| Compound | Symmetry | Case | Functional | Result |
|---|---|---|---|---|
| As₂CuNiSr₂ | P6̄m2, no. 187 | - | SevenNet-l3i5 (machine-learned potential) | bulk modulus 59 GPa |
| AgCuZn | P3m1, no. 156 | - | SevenNet-l3i5 (machine-learned potential) | shear modulus (VRH average) 24.43 GPa; E_VRH 68.36 GPa; stiffness matrix element C11 141.1 GPa; stiffness matrix element C12 94.52 GPa; stiffness matrix element C13 92.07 GPa; stiffness matrix element C33 185.3 GPa |
| BiSiTe₃ | R3̄, no. 148 | - | rVV10 | min. optical phonon freq. at Γ (imag. as negative) 27.95 cm⁻¹ |
| vulcanite CuTe | - | (001) biaxial strain, ε∥ = +4.5%, ε⊥ = 0 | HSE06+D3(BJ) | min. optical phonon freq. at Γ (imag. as negative) 71.35 cm⁻¹ |